- sodium orthogermanate in I-4, no. 82: a learned potential, on a structure that the potential relaxed and DFT didn't volume by a learned potential, on a structure that it relaxed and DFT didn't 17.43 Å³ per atom, formation energy by a learned potential, on a structure that it relaxed and DFT didn't -1.854 eV per atom, energy above rivals by a learned potential, on a structure that it relaxed and DFT didn't 125 meV per atom
- RbIrTaO6 in Imm2, no. 44: r2SCAN+rVV10 density 6.80 g/cm³, energy above competing phases 25 meV/atom, cohesive energy 5.68 eV/atom
- Ni4SnAsP2 in Pmn21, no. 31: r2SCAN meta-GGA centre of the filled Ni d states -2.77 eV
- BaCaFe4O8 in P-31m: r2SCAN+U formation energy -2.2 eV/atom
- alpha-titanium nitride bromide in Pmmn, no. 59: rev-vdW-DF2 net magnetic moment 0.0 μB/atom
- alpha-cobalt in P63/mmc, no. 194, transition: Curie: PBE linear response Curie-Weiss temperature by linear response 1899 K, magnon bandwidth by linear response 809 meV; vs experiment: Curie-Weiss temperature 1428 K
- Cs3CoO4 in I-42m, no. 121: r2SCAN meta-GGA density 4.64 g/cm³, cohesive energy 3.60 eV/atom
- LaFe4Al8 in I4/mmm, no. 139: r2SCAN meta-GGA calculated band gap 0.0 eV
- Cs2PoCl6 in Fm-3m, no. 225: r2SCAN+rVV10 calculated band gap 3.5 eV
- antimony pentoxide in C2/c, no. 15: r2SCAN+rVV10 density 6.73 g/cm³, energy above competing phases -137 meV/atom, cohesive energy 4.33 eV/atom; vs experiment: density 6.7 g/cm³, cohesive energy 4.2 eV per atom
- AuTe2Cl in Cmcm: r2SCAN+D4 calculated least direct gap 0.56 eV
- Sr2TiReO6 in P4/mcc: r2SCAN+U density 6.86 g/cm³, states at Fermi level 0.043 per eV per atom
- TlSbP2Se6 in P-31c, no. 163: r2SCAN+rVV10 mass that the first step takes up as O2 10.8 %
- Ca3FeSnO6 in R-3c, no. 167: r2SCAN+U (remark: the magnetic order is undecided) net magnetic moment 0.0 μB/atom
- Mg(HF)2(BF4)2 in P21/c: r2SCAN+rVV10 formation energy -2.9 eV/atom
- CaFeAs2 in P21/m, no. 11, double counting: fixed, kelvin: 600: PBEsol+DMFT at 600 K with a fixed double counting, paramagnetic paramagnet's gap by DMFT 0.0 eV, mass enhancement by DMFT 2.6, electronic heat capacity coefficient γ by DMFT, per formula unit 14.4 mJ/(mol K²), lasting local moment by DMFT 1.3 μB, instantaneous local moment by DMFT 2.18 μB
- tavorite lithium nickel fluorosulfate: r2SCAN+U density 3.47 g/cm³, energy above competing phases 1 meV/atom
- Li2(N3)Cl in C222, no. 21: DFT (PBE) net magnetic moment 0.0 μB/atom
- NiMo2O7 in P63/mmc, no. 194: r2SCAN+U formation energy -1.8 eV/atom
- ThMn2CoGe in I4mm, no. 107: r2SCAN meta-GGA density 8.75 g/cm³, cohesive energy 4.53 eV/atom, states at Fermi level 0.68 per eV per atom
- Cu2MnSiSe4 in Pc, no. 7: r2SCAN+rVV10 largest atomic moment 4.22 μB, magnetisation 0.00 T, lead of parallel spins over the best other order -9 meV per magnetic atom
- SrLaBiCl2 in P3m1, no. 156: r2SCAN meta-GGA formation energy -2.1 eV/atom
- cesium tin chloride in P213, no. 198: DFT (PBE) density 2.77 g/cm³, energy above competing phases 18 meV/atom, cohesive energy 3.12 eV/atom; vs experiment: CsSnCl3 (monoclinic, P21/c): density 3.46 g/cm³ (single crystal, X-ray density)
- Be2BrF3 in Ima2, no. 46: r2SCAN meta-GGA density 2.48 g/cm³